First-principles data

r2SCAN+rVV10 gives a polar o-phase (Pca21) ZrO2 (100) film with 6 layers of metal ions and vacuum on both sides (polar axis c, 1×2 cell, bare, doped with 1 Y for Zr and 1 interstitial H per 51 Å² cell, dopants in the middle layers) (remark: not checked against measurements; the doped film is only metastable) a solution energy (taking up bixbyite Y2O3 and H2O and giving off monoclinic ZrO2) of 0.182 eV per Y and a magnitude of the change on doping in the vacuum-level step of 0.35 eV.

LC-ωPBE-D3(BJ)/SMD//B3LYP-D4 predicts that the aqueous cleavage of the B-O bond of B(OH)F-OSi(OH)3 (a cluster model of borosilicate glass) by HF with HCl (3 further explicit waters, etchant at 1 mol/L, its parts already together, associative path) (remark: this method missed its lab check; the change with temperature is unreliable; rough, as its top isn't a saddle) has a log10 of the Eyring rate per bond in s⁻¹ (80 °C, 1 mol/L of preassociated etchant) of 6.0.

harmonic transition-state theory on rev-vdW-DF2 gives the reaction CH3OH* → CH2OH* + H* on Rh(211) precovered with 2.8 CH2CHCH2 per nm² (1.07 nm² cell) (remark: this method missed its lab check on clean surfaces' barriers; any barrier to entering the layer is left out) a log10 of the reaction probability per collision from the gas (300 °C, if the layer doesn't block it) of -4.2.

HSE06 on r2SCAN geometries gives an O atom (bonded to 1 Ga and 2 Zn; to 2 Ga and 2 Zn without the defect; 3.71 Å from the defect) at an O vacancy holding two H (charge +2; as one H on metal and a hydroxyl; the missing O was bonded to 2 In and 2 Zn; nearest metals In at 2.1 Å, In at 2.1 Å, Zn at 2.2 Å, Zn at 2.5 Å and Ga at 3.4 Å) in non-crystalline InGaZnO4 formed by cooling at 3 kelvin per picosecond (remark: such values missed their lab check; a learned potential made the glass) a quadrupole coupling C_Q of ¹⁷O of 4.81 MHz.